{"compound": "amorphous InGaZnO4", "system": "O atom (bonded to 1 In and 2 Zn; 2.33 Å from the defect) at an O vacancy holding one H (charge -1; as H on metal; the missing O was bonded to 1 In, 1 Ga and 1 Zn; nearest metals Ga at 1.8 Å, Zn at 2.1 Å, In at 2.6 Å, Zn at 2.7 Å and Zn at 3.3 Å)", "method": "LAK on r²SCAN geometries", "remark": "such values missed their lab check; a learned potential made the glass; it may ionize in a larger cell; metals trap two of the electrons, and in HSE06 such forms are almost never as stable as charge +1; includes a lasting rearrangement of the glass", "C_Q(¹⁷O) [MHz]": 1.73}
{"compound": "amorphous In-Ga-Zn-O (In:Ga:Zn = 4:1:1)", "system": "O atom (bonded to 3 In and 1 Zn; 3.21 Å from the defect) at interstitial H (charge -1; as H on metal; nearest metals Zn at 1.7 Å, In at 2.3 Å, In at 2.4 Å, In at 2.5 Å and In at 3.0 Å)", "method": "LAK on r²SCAN geometries", "remark": "such values missed their lab check; a learned potential made the glass; usually not the lowest form at this charge; includes a lasting rearrangement of the glass", "C_Q(¹⁷O) [MHz]": 2.15}
{"compound": "amorphous In-Ga-Zn-O (In:Ga:Zn = 2:1:1)", "system": "O atom (bonded to 1 In, 1 Ga and 1 Zn; 2.76 Å from the defect) at an O vacancy (charge 0; the missing O was bonded to 2 In, 1 Ga and 1 Zn; nearest metals Ga at 1.7 Å, In at 2.0 Å, In at 2.2 Å, Zn at 2.2 Å and Zn at 3.1 Å)", "method": "LAK on r²SCAN geometries", "remark": "such values missed their lab check; a learned potential made the glass; it may ionize in a larger cell", "C_Q(¹⁷O) [MHz]": 4.80}
{"compound": "amorphous Ga-Zn-O with Ga:Zn = 2:1", "system": "O atom (bonded to 3 Ga; 2.70 Å from the defect) at an O vacancy holding one H (charge -1; as H on metal; the missing O was bonded to 3 Ga; nearest metals Ga at 1.4 Å, Ga at 1.6 Å, Ga at 2.2 Å, Ga at 3.4 Å and Zn at 3.4 Å)", "method": "HSE06 on r²SCAN geometries", "remark": "such values missed their lab check; a learned potential made the glass; metals trap two of the electrons, and in HSE06 such forms are almost never as stable as charge +1", "C_Q(¹⁷O) [MHz]": 5.14}